DFT results

Task: estimate the r2SCAN on r2SCAN+rVV10 geometries result for a Si atom (in C7H8OSi; bonded to O and C, and to 2 O of the surface) of the adsorbed product of the step O-H* + O-SiPh(OMe)2* → (O)2SiPh(OMe)* + MeOH (earlier: SiPh(OMe)3 binds at O-H and loses OMe as MeOH) on amorphous SiO2 with 4.1 OH per nm² (coverage 0.69 per nm²) (remark: one small patch, and a learned potential made the glass; the surface is metastable, as it has a lower form; the product may have lower forms).
Answer: net Bader charge of the silicon atom in the ground state 3.10 e, Si Bader charge (core-hole state, incl. hole charge) 2.94 e and number of electrons gained by the adsorbate on core-hole formation from Bader analysis, which overestimates the charge transfer 0.35

Q: What does r2SCAN on r2SCAN+rVV10 geometries give for a surface Si atom (bonded to 3 Si, and to Ru of the adsorbate; 1.4 Å below the adsorbate-free surface's top heavy atom) beside reacted RuO4 (split into O2Ru (on Si) and 2 × O (on Si)) on Si(100)-(2×1) with two H atoms per dimer, one at each end (coverage 0.85 × 10¹⁴ cm⁻²) (remark: other products may be lower)?
A: The net Bader charge of the silicon atom in the ground state is 0.41 e and the Si Bader charge (core-hole state, incl. hole charge) is -1.14 e.

Q: What does r2SCAN on r2SCAN+rVV10 geometries give for a Si atom (in CH3Cl2Si; bonded to C and 2 Cl, and to O of the surface) of reacted SiMeCl3 (split into CH3Cl2Si (on Al and O) and Cl (on Al)) on clean α-Al₂O₃(0001) (coverage 0.73 × 10¹⁴ cm⁻²) (remark: other products may be lower)?
A: The net Bader charge of the silicon atom in the ground state is 2.91 e, the Si Bader charge (core-hole state, incl. hole charge) is 2.35 e and the number of electrons gained by the adsorbate on core-hole formation from Bader analysis, which overestimates the charge transfer is 0.28.

Q: What does r2SCAN give for a substitutional As impurity at the Si site complexed with a C vacancy defect in 4H-SiC (4H polytype, charge -1, on the C site with 4 Si at 1.89 Å and the Si site with 4 C at 1.89 to 1.90 Å, atom: Si with 3 C at 1.93 to 2.08 Å and 2 Si at 2.56 Å, 1.5 Å from the defect) (remark: the vacancy's electrons may be shared out unevenly)?
A: The net Bader charge on Si in the ground state is 1.85 e and the shift in the QTAIM atomic charge of Si from its value in the defect-free crystal is -0.88 e.

Q: What does r2SCAN on r2SCAN+rVV10 geometries give for a surface Si atom (bonded to 4 Ni and Si, and to C of the adsorbate; 0.2 Å above the adsorbate-free surface's top heavy atom) beside reacted AlHMe2 (split into CH4Al (on Ni and Si) and CH3 (on Si)) on bare NiSi(010), in the setting Pnma, whose b is the shortest axis (coverage 0.89 per nm²) (remark: the thin slab distorts; the surface is metastable, as it has a lower form; other products may be lower)?
A: The net Bader charge of the silicon atom in the ground state is 1.02 e and the Si Bader charge (core-hole state, incl. hole charge) is 0.08 e.

Q: What does r2SCAN on r2SCAN+rVV10 geometries give for a surface Si atom (bonded to 3 N, and to I of the adsorbate; 1.5 Å below the adsorbate-free surface's top heavy atom) beside reacted HfI4 (split into HfI3 (on N) and I (on Si)) on a-Si₃N₄ with 4.3 NH₂/nm² and 4.3 NH/nm² (coverage 0.86 × 10¹⁴ cm⁻²) (remark: one small patch, and a learned potential made the glass; the surface is metastable, as it has a lower form; other products may be lower)?
A: The net Bader charge of the silicon atom in the ground state is 2.84 e and the Si Bader charge (core-hole state, incl. hole charge) is 2.26 e.

Q: What does r2SCAN on r2SCAN+rVV10 geometries give for a surface Si atom (bonded to 3 Co, and to N of the adsorbate; 0.1 Å above the adsorbate-free surface's top heavy atom) beside reacted SiH2(NEt2)2 (split into C8H21N2Si (on Co and Si) and H (on Co)) on clean CoSi₂(111) surface with Si–Co–Si trilayer termination (coverage 0.91 × 10¹⁴ cm⁻²) (remark: other products may be lower)?
A: The net Bader charge of the silicon atom in the ground state is 0.90 e and the Si Bader charge (core-hole state, incl. hole charge) is 0.01 e.